First-principles data

Mg3Sc4Hf [P4/mmm], (110) surface, 6.8 Å film
functional: optB88-vdW
density of states N(E) averaged over approximately EF ± 0.2 eV: 1.501 states/eV per atom

Ge2TeSe [P4/mmm]
functional: vdW-DF3-opt2
atomic volume: 24.5 A^3/atom

La2ZnCrO6(11-20) slab [R-3], slab thickness = 11.1 Å
functional: HSEsol
highest spin magnetic moment among all atomic sites: 2.534 μB

ordered W0.5Mo0.5Pt2, (110)-oriented film, slab thickness of about 8 Å
functional: GGA-PBEsol
cell length a: 3.895 Å
length of lattice vector b: 11.89 Å
average nearest-neighbor distance: 2.629 Å
distance between the outermost atomic planes: 5.777 Å

Sr2Pd(001) slab [Pnma], slab thickness = 19.3 Å
functional: r2SCAN meta-GGA
density of states N(E) averaged over approximately EF ± 0.4 eV: 0.540 states/eV per atom

Ca5Zn2Sb [Fmmm], neutral Zn-site vacancy (V_Zn) (site 1 of 2), 32-atom supercell, elemental reference states
functional: HSE06 hybrid DFT
remark: doubtful: it includes the strain energy of another functional's geometry
energy of formation: 0.68 eV

HfGeO4 [P-421m]
functional: GGA-PBEsol
electron effective mass: 0.41 mₑ

NaBeP [P4/nmm], (101) surface, 13.0 Å film
functional: PBEsol+D3(BJ)
specific surface energy: 1.27 J m⁻²

LaCu2GaGe [P4/nmm], (100) surface, 8.4 Å film
functional: DFT-LDA
remark: doubtful: it includes the strain energy of another functional's geometry
specific surface energy: 1.55 J m⁻²

spinel Si3N4
functional: HSE06 hybrid DFT
cell length a: 7.711 Å
measured: a = 7.738 Å (spinel-type high-pressure modification)

Nb5Te [Cmmm]
functional: HSE06 hybrid DFT
density of states N(E) averaged over approximately EF ± 0.4 eV: 0.545 states/eV per atom

Nb2Se, (100)-oriented film, around 14 angstroms thick, outermost niobium swapped out for vanadium
functional: GGA-PBEsol
workfunction: 4.03 eV